Q: What does HSE06 hybrid DFT give for Ca3Ga2Sn2SiO12 in I41/acd?
A: The calculated smallest direct gap is 4.85 eV, the calculated Eg (with SOC) is 4.85 eV and the calculated min. direct gap (incl. SOC) is 4.85 eV.

Task: estimate the HSE06 hybrid DFT result for triclinic C15H15F3N2O2S in P-1, triclinic.
Answer: calculated smallest direct gap 3.85 eV and calculated Eg (with SOC) 3.76 eV

Q: What does HSE06 hybrid DFT give for monoclinic C8H6N4O2 in P21/c, monoclinic?
A: The calculated smallest direct gap is 4.41 eV and the calculated Eg (with SOC) is 4.15 eV.

Q: What does HSE06 hybrid DFT give for trigonal RbTbCdBr6 in P-31c, trigonal (remark: 4f levels left out)?
A: The calculated smallest direct gap is 4.66 eV.

Task: estimate the HSE06 hybrid DFT result for triclinic C2H18CdN2O12S2 in P-1, triclinic.
Answer: calculated smallest direct gap 6.84 eV and calculated Eg (with SOC) 6.71 eV

Task: estimate the HSE06 hybrid DFT result for C10H18 in P21/c.
Answer: calculated smallest direct gap 6.10 eV and calculated Eg (with SOC) 5.88 eV

Q: What does HSE06 hybrid DFT give for monoclinic Sr2LaNp3N8 in Cm, monoclinic?
A: The calculated smallest direct gap is 1.77 eV.

Task: estimate the r²SCAN+U result for monoclinic LiVCl3 in C2/m, monoclinic.
Answer: calculated smallest direct gap 3.37 eV

Task: estimate the r2SCAN meta-GGA result for rhombohedral La2(CN2)3 in R-3c, rhombohedral.
Answer: calculated smallest direct gap 4.13 eV

Task: estimate the HSE06 hybrid DFT result for tetragonal SrPbSe2 in P4/mmm, tetragonal.
Answer: calculated smallest direct gap 1.27 eV, calculated Eg (with SOC) 0.49 eV and calculated min. direct gap (incl. SOC) 0.49 eV

Q: What does HSE06 hybrid DFT give for C8H9Cl2NO4 in P-1?
A: The calculated smallest direct gap is 2.28 eV and the calculated Eg (with SOC) is 2.28 eV.

Task: estimate the HSE06 hybrid DFT result for Na2Np2VS6 in C2/m.
Answer: calculated smallest direct gap 1.48 eV